{"compound": "cadmium mercury sulfide (Cd4HgS5)", "space_group": "#119", "system": "under +4.5% shear between [100] and [001]", "method": "DFT (PBE)", "average nearest-neighbor distance [angstrom]": 2.565, "minimum first-shell distance around Hg [angstrom]": 2.591, "longest Hg–X distance (X = first-shell neighbor) [angstrom]": 2.597}
{"compound": "Ti3VO8", "space_group": "Cmmm", "system": "+1.2% biaxial strain in the (001) plane", "method": "DFT (PBEsol)", "net spin moment [μ_B/atom]": 0.1}
{"compound": "GeNi4Si3", "space_group": "#6", "system": "8 GPa", "method": "DFT (PBE)", "remark": "doubtful", "density of states at the Fermi level [states/eV per atom]": 0.239}
{"compound": "mercury phosphide (HgP4)", "space_group": "#92", "method": "HSE06@PBE", "calculated minimum direct band gap [eV]": 1.094}
{"compound": "CN3Ti3V", "space_group": "#38", "method": "DFT (PBEsol)", "density of states N(E) averaged over approximately EF ± 0.2 eV [states/eV per atom]": 0.427}
{"compound": "silver indium ditelluride (AgInTe2)", "space_group": "#115", "method": "PBE+D3(BJ)", "calculated band-gap energy [eV]": 0.0, "measured": "AgInTe2 (I-42d): band gap = 0.93 eV"}
{"compound": "tin molybdenum sulfide (SnMoS4)", "space_group": "#10", "system": "constrained to the SnMoSe4 lattice", "method": "rev-vdW-DF2", "remark": "doubtful", "density of states N(E) averaged over approximately EF ± 0.2 eV [states/eV per atom]": 0.372}
{"compound": "Ti3Mo3Co7", "space_group": "R3m", "system": "+1.5% biaxial strain in the (11-20) plane", "method": "DFT (r2SCAN)", "lattice parameter a [angstrom]": 4.743, "unit cell dimension c [angstrom]": 25.78, "mass density [g/cm3]": 8.480, "average nearest-neighbor distance [angstrom]": 2.461, "minimum first-shell distance around Ti [angstrom]": 2.536, "longest Ti–X distance (X = first-shell neighbor) [angstrom]": 2.918}
{"compound": "scandium indium nitride (ScInN2)", "space_group": "#12", "method": "MACE-MPA-0 (machine-learned potential)", "G_Hill [GPa]": 107.3, "Hill-averaged Young's modulus [GPa]": 267.4, "ν (Hill average)": 0.246, "polycrystalline longitudinal sound velocity [km/s]": 7.064, "vt (polycrystal) [km/s]": 4.101, "Debye temperature (elastic) [K]": 588.2}
{"compound": "AlTaO4", "space_group": "Cmmm", "method": "DFT (PBE)", "energy relative to the C2/m phase [meV atom⁻¹]": 66.81}
{"compound": "AsCaPZn2", "space_group": "#10", "method": "DFT (PBEsol)", "ΔEf [eV atom⁻¹]": -0.4}
{"compound": "Ag-Cu-Al compound AgCuAl2", "space_group": "#160", "method": "DFT (PBE)", "volume [Å³ per atom]": 16}
{"compound": "ScInGa2N4", "space_group": "Pm", "method": "hybrid DFT (HSE06)", "calculated band-gap energy [eV]": 2.6}
{"compound": "Rh-Ni-Al compound RhNiAl2", "space_group": "#123", "system": "1.5 GPa", "method": "DFT (PBE)", "relative volume change [%]": -0.836}
{"compound": "cadmium indium gallium telluride (CdInGaTe4)", "space_group": "#16", "method": "MACE-MPA-0 (machine-learned potential)", "minimum optical phonon frequency ω_min at the Γ point (imaginary modes negative) [cm^-1]": 40.13}
{"compound": "zirconium(IV) telluride (ZrTe2)", "space_group": "#194", "method": "LDA (VWN)", "remark": "doubtful", "density of states N(E) averaged over approximately EF ± 0.2 eV [states/eV per atom]": 0.356}